Calculated properties

the [Ga(C6H4O2)3]³⁻ anion in water (octahedral, singlet, ligand bound by 6 phenolic O; ligand, in any protonation state: catecholate) was studied in ωB97M-V/SMD//B3LYP-D4 with no outer waters, where its Ga IAO atomic charge equals 1.18 e and its mean intrinsic atomic orbital charge per catecholate ligand equals -1.39 e.
A freestanding nanowire (growth direction [0001], diameter 0.79 nm) of tantalum heminitride in P-3m1, no. 164 (wire stoichiometry Ta12N6, 18 atoms in the 1D unit cell) was studied in RPBE on rescaled r²SCAN geometries (remark: this method missed its lab check on elements' work functions), where its WF equals 3.64 eV.
an isolated Co adatom on strained Ir(111) (in-plane εxx = εyy = −3%) was studied in RPBE (remark: the same calculation in r2SCAN+rVV10 missed its lab check on metal adatoms), where its E_ads (vs. isolated atom, negative = bound) equals -3.278 eV.
The reaction O-H* + Sn(NMe2)4 → O-Sn(NMe2)3* + HNMe2 (first ligand exchange) on monoclinic ZrO2(-111) with a hydroxylated surface: terminal OH 2.3 nm⁻², bridging OH 2.3 nm⁻², H2O 2.3 nm⁻² (slab model with a 1.33 nm² lateral cell) was studied in r²SCAN+rVV10, where its ΔE_ZPE of the intrinsic activation barrier (adsorbed state → TS) equals -0.08 eV, its zero-point correction to ETS, with the separated reactants as the zero of energy equals -0.05 eV, its ZPE correction to the adsorption energy of the unreacted adsorbed state equals 0.03 eV and its ΔE_ZPE of the overall reaction, from separated reactants to separated products equals -0.02 eV.
H segregated at the fcc Al Σ5 (210)[001] symmetric tilt GB (interstitial segregant, 2.8 atoms/nm² of boundary) was studied in PBEsol + Landauer transport (remark: the same calculation in r2SCAN missed its lab check on pure metals' clean boundaries; may not be converged), where its ΔRA relative to the clean boundary equals 0.037 fΩ m², its resistance-area product equals 0.423 fΩ m², its average probability of electron reflection equals 38.7 % and its Landauer conductance per unit area equals 0.9151 ×10¹⁵ S/m².
Si-terminated NbSi2(10-12) with one Si atom in the surface plane replaced by Pd was studied in RPBE on rescaled rev-vdW-DF2 geometries (remark: the same calculation in rev-vdW-DF2 missed its lab check on pure metals; metastable, as the impurity lies lower away from the site), where its ΔE_sub (Pd from Pd(s), Si to Si(s)) equals 0.80 eV and its segregation energy relative to the equivalent site 4.1 Å below the surface (negative if this site is favored) equals -0.60 eV.
Within r²SCAN+rVV10, the etch step (*O)3Si(NH2) + HCl(g) → (*O)3SiCl + NH3(g) (HCl replacing NH2) on α-cristobalite SiO2(101) with 4.9 NH2 per nm² (1.63 nm² cell) (remark: the saddle covers only a later part of the step; the surface is metastable, as it has a lower form) is found to have a ZPE correction to ETS (referenced to the separated reactants) of 0.16 eV.
Within DD-PBE0 on HSE06 geometries, a zirconium atom occupying a hafnium lattice site paired with a sulfur atom occupying an oxygen lattice site in monoclinic hafnium(IV) oxide (charge +1, spin 1/2, on the O site with 3 Hf at a mean 2.08 Å, about C1 symmetry, nucleus: O with 1 Zr at 2.06 Å and 2 Hf at 2.10 to 2.15 Å, 3.0 Å from the atom with the most spin) (remark: this charge is never the stable one) is found to have an isotropic ¹⁷O hyperfine constant A_iso of -5.91 MHz, a ¹⁷O anisotropic hfi parameter (A∥ − a)/2 of -3.87 MHz, a ¹⁷O quadrupole coupling constant of 1.71 MHz and a spin density integrated over the atom's Voronoi cell of 0.026 electrons.
Within r²SCAN + T-matrix and Boltzmann transport, S on O's site in rutile SnO2 in P42/mnm (neutral, averaged over directions) (remark: this method missed its lab check) is found to have a lattice thermal conductivity κL (300 K, 1e17 defects/cm³) of 47.1 W/(m·K), a phononic thermal conductivity at 300 K with 1 × 10¹⁸ defects per cubic centimeter of 46.9 W/(m·K), a 300 K lattice thermal conductivity at a defect density of 1E19 cm-3 of 45.4 W/(m·K), a κL at 300 K with 1 × 10²⁰ defects/cm³ of 36.1 W/(m·K) and a lattice part of the thermal conductivity at 300 K with 1 × 10²¹ defects per cm³ of 18.4 W/(m·K).
Fe on Ga's site next to interstitial N in wurtzite GaN in P63mc (net spin 4 μB at charge +2 and 3 μB at charge +1) was studied in HISS (remark: may be a broken-symmetry spin state; this method missed its lab check), where its charge-state transition level (1+/2+) referenced to the VBM equals 0.54 eV and its charge-state transition level (1+/2+) under the CBM equals 3.52 eV.
Within r2SCAN meta-GGA, In-doped wurtzite CdS (P6₃mc) with In on 2.78% of the Cd sites (5.5×10²⁰ cm⁻³) (ordered neutral dopants, r2SCAN+rVV10 lattice parameters of the pristine host, spin-orbit coupling neglected) (remark: not checked against measurements) is found to have a band velocity at EF normalised to the undoped value after correction for band folding by the dopant array of 0.96, an unfolded spectral weight at the Fermi wave vector kF of 84 %, an In character of the band at the Fermi surface of 13 % and a wavefunction weight of the undoped band on the replaced atom at kF of 1.3 %.
Within harmonic transition-state theory on rev-vdW-DF2, the bond-breaking step RuO3* → RuO2* + O* on silicon-precovered ruthenium (0001), 15.7 Si nm⁻² (slab area 1.02 × 10⁻¹⁴ cm² per cell) (remark: this method missed its lab check on clean surfaces' barriers; the barrier may be far too high, as the path may not begin at the reactant's lowest pose; the layer is metastable; only an estimate, as no saddle converged) is found to have a lg(k_rev/s⁻¹) at 300 °C, site-normalised, unit coverages of 0.8.
gaseous TeOCl (name: chlorooxotellurium) was studied in binary-encounter-Bethe (BEB) theory on G0W0 levels//ωB97X-D3(BJ) (remark: not checked against measurements), where its electron energy E_max at peak ionization cross section equals 70 eV.
Within DD-PBE0 on r²SCAN geometries, an extra Ru atom in amorphous GeO2 (charge +2, Fermi level at mid-gap, mean over cells' lowest sites) (remark: not checked against measurements; a learned potential made the glass) is found to have an insertion energy relative to an isolated Ru atom of -4.13 eV.
Within DFT (PBEsol), the band of the Si-H stretch of SiH2 bonded to N and O (the lower in wavenumber of 2 such; one mode per cell) at the reacting site before the step O-H* + O-SiH2(NHtBu)* → (O)2SiH2* + tBuNH2 (earlier: SiH2(NHtBu)2 binds at O-H and loses NHtBu as tBuNH2) on amorphous InGaZnO4 with 6.9 OH per nm² (1.2 nm² cell) (remark: not checked against measurements; one small patch, and a learned potential made the glass; rough, from few k-points) is found to have an absolute IR intensity A per cell (E ∥ surface, both directions summed) of 20 km/mol.
Within r²SCAN ΔSCF on HSE06 geometries, an O atom (bonded to 3 Al at 1.79 to 1.86 Å; 2.7 Å from the defect's centre; 1.2 Å into the amorphous Al2O3 from the interface) at an O vacancy (charge 0; 1.1 Å into the amorphous In3GaZn2O8 from the interface) in a stack of amorphous Al2O3 on amorphous In3GaZn2O8 (remark: atoms' shifts narrowly missed their lab check; one small model of the interface; includes a wider rearrangement of the stack; atoms move off their sites) is found to have a ΔEB(O 1s) relative to the same atom in the defect-free system of -0.14 eV.
A hafnium atom occupying an yttrium lattice site paired with a germanium atom occupying an yttrium lattice site in cubic yttrium sesquioxide in Ia-3, no. 206 (charge -1, spin 1/2, on the Y site with 6 O at a mean 2.28 Å and the Y site with 6 O at a mean 2.28 Å, about C1 symmetry, nucleus: Y with 6 O at 2.20 to 2.35 Å, 3.42 Å from the atom with the most spin) was studied in PBEsol on HSE06 geometries, where its spin density integrated over the atom's Voronoi cell equals 0.059 electrons.
Carbon at an interstitial site paired with tellurium at a substitutional site in elemental silicon (μ_tot(q = +1) = 1 μB, μ_tot(q = 0) = 0 μB) was studied in HSE06 hybrid DFT (remark: such barriers missed their lab check, and real ones can be far lower), where its classical electron-capture energy barrier from the crossing of the configuration-coordinate curves, initial charge +1 equals 1.15 eV, its Eb (Marcus), electron capture, q = +1 equals 0.50 eV and its Marcus barrier height for hole trapping at the defect with charge 0 equals 0.61 eV.
Within ωB97M-V/SMD//B3LYP-D4, the intermediate in the aqueous cleavage of the Si-H bond of Si(SiH3)3-H (a cluster model of silicon) by HF (2 further explicit waters, etchant at 1 mol/L, associative path; at this point: adduct) is found to have a Si-H WBO (bond to leaving group) of 0.85, a central Si atomic charge (IAO) of 0.46 e, a q_IAO(leaving H) of -0.19 e and a Si–F Wiberg index for the newly created bond of 0.34.
Within B3LYP-D4/C-PCM with 12 explicit outer waters, the [Ni(C2H3O2)3(H2O)3]⁻ anion in water (octahedral, triplet, ligand bound by 3 carboxyl O; ligand, in any protonation state: acetate) is found to have a Ni–O(ligand carboxyl) bond distance (mean) of 2.089 Å, a mean bond length ⟨Ni–Ow⟩ of 2.102 Å, a hydrogen-bond number NHB (donor: solute, acceptor: outer waters) of 3 and a no. of H-bonds accepted from outer H₂O of 9.
An Al atom (bonded to 1 O at 1.82 Å, 1 C at 2.04 Å and 2 Al at 2.49 to 2.52 Å; 1.2 Å from the defect's centre; 1.2 Å into the amorphous Al2O3 from the interface at the C face (000-1) of 4H-SiC) at an O vacancy (charge -2; 1.8 Å into the amorphous Al2O3 from the interface at the C face (000-1) of 4H-SiC) in a stack of Al2O3/4H-SiC(0001) was studied in HSE06 ΔSCF (remark: atoms' shifts narrowly missed their lab check; one small model of the interface; the frozen core made Al's shifts 12% off in test molecules), where its ΔEB(Al 2p) relative to the same atom in the defect-free system equals -3.37 eV.
Within r²SCAN on r²SCAN+rVV10 geometries, a surface Zn atom (bonded to 3 O, and to N of the adsorbate; 1.1 Å below the adsorbate-free surface's top heavy atom) beside the adsorbed product of the step O-H* + Sn(iPr)(NMe2)3 → O-Sn(iPr)(NMe2)2* + HNMe2 on (0001)-oriented wurtzite-phase ZnO, surface-hydroxylated to 5.6 bridging OH groups/nm² (coverage = 0.92/nm2) (remark: the slab has an unscreened polarization field; the product may have lower forms) is found to have a ground-state Bader charge of Zn of 1.27 e and a q_Bader(Zn) with the core hole (hole charge included) of 1.84 e.
An ordered monolayer of the phosphonic acid C18H39O3P (R-PO(OH)2 → RPO3H* + ½ H2, R = octadecyl) on clean nickel (111) surface (3.21 × 10¹⁴ molecules/cm², 1 per cell) was studied in BEEF-vdW on rev-vdW-DF2 geometries (remark: this kind of calculation missed its lab check; such changes were mostly too negative), where its work function shift relative to the uncoated surface equals -0.81 eV.
A Zn atom (bonded to 4 O; 3.69 Å from the defect) (the lower in coupling of 2 such) at an O vacancy (charge 0; the missing O was bonded to 1 In and 3 Zn; nearest metals Zn at 1.5 Å, In at 1.9 Å, Zn at 2.3 Å, Zn at 2.5 Å and Zn at 3.7 Å) in non-crystalline In–Ga–Zn oxide with [In]:[Ga]:[Zn] = 2:1:2 was studied in r2SCAN meta-GGA (remark: such values missed their lab check; a learned potential made the glass), where its ⁶⁷Zn quadrupole coupling constant (C_Q) equals -24.4 MHz and its electric-field-gradient (EFG) asymmetry η equals 0.82.
an isolated O adatom on clean β-Mo2N(001) was studied in RPBE (remark: the same calculation in r2SCAN+rVV10 missed its lab check on barriers), where its activation energy for adatom hopping along the easiest direction equals 0.328 eV and its ΔE_hop, second easiest direction equals 0.398 eV.
A lead atom occupying an indium lattice site in bixbyite diindium trioxide (indium site of C2 point symmetry, defect with charge +1 e) was studied in DFT (PBEsol), where its Pb self-force constant along the softest principal axis equals 16.5 eV/Å², its on-site force constant of Pb along the intermediate principal axis equals 20.5 eV/Å² and its on-site spring constant k_max of lead in the direction of greatest stiffness equals 23.7 eV/Å².
Oxygen at an interstitial site in ordered In0.25Al0.75As in P-43m, no. 215 (atomically ordered alloy) was studied in r²SCAN with HSE06 band edges (remark: a lower state may be missing), where its charge-state transition level (2-/0) referenced to the VBM equals 0.91 eV and its charge-state transition level (2-/0) under the CBM equals 1.24 eV.
Within LAK on r²SCAN geometries, an O atom (bonded to 3 In and 1 Zn; 2.86 Å from the defect) at interstitial H (charge -1; as a hydroxyl; nearest metals Zn at 2.5 Å, In at 2.6 Å, In at 2.6 Å, In at 2.7 Å and In at 3.1 Å) in amorphous In-Zn-O with In:Zn = 5:1 (remark: such values missed their lab check; a learned potential made the glass; it may ionize in a larger cell; metals trap two of the electrons, and in HSE06 such forms are almost never as stable as charge +1; includes a lasting rearrangement of the glass) is found to have an oxygen-17 quadrupolar coupling C_Q of 3.13 MHz.
MoBr4 on the (110) surface of molybdenum precovered with 10.7 silicon atoms per nm² (slab area 1.12 × 10⁻¹⁴ cm² per cell) was studied in rev-vdW-DF2, where its nearest surface Si distance from adsorbate Mo equals 2.50 Å, its shortest molybdenum-molybdenum bond from adsorbate to surface equals 3.43 Å, its nearest surface Si distance from adsorbate Br equals 2.42 Å and its r_max(Mo–Br), adsorbate-internal bonds equals 2.89 Å.
Within rev-vdW-DF2, CuI adsorbed on Al-terminated θ-CuAl2(001) precovered with 3.4 CH3CH(CH2)CH3 per nm² (1.46 nm² cell) (remark: the surface itself rearranges) is found to have a net atoms-in-molecules (AIM) charge of the adsorbate of -0.85 e, a ΔΦ (after minus before adsorption) of 0.39 eV and a highest-frequency harmonic mode of the adsorbate of 261 cm^-1.
Within r²SCAN with semicore states, an O atom (bonded to 3 In at 2.08 to 2.17 Å) in non-crystalline In–Ga–Zn oxide with [In]:[Ga]:[Zn] = 3:1:1 (quenched sample no. 5, free of defects) (remark: such values missed their lab check; a learned potential made the glass) is found to have an oxygen-17 quadrupolar coupling C_Q of 4.99 MHz.
O2_ad on the Si termination of tetragonal WSi2(112) already bearing O adatoms at an areal density of 12.9 nm⁻² (slab area 1.24 × 10⁻¹⁴ cm² per cell) was studied in rev-vdW-DF2 (remark: this method missed its lab check on clean surfaces; the surface itself rearranges; the layer rearranges into a higher form than its reference, and a lower one may exist; it may split as it lands; may include a further rebuilding of the surface), where its adsorbate binding energy (negative = attractive) equals -2.62 eV.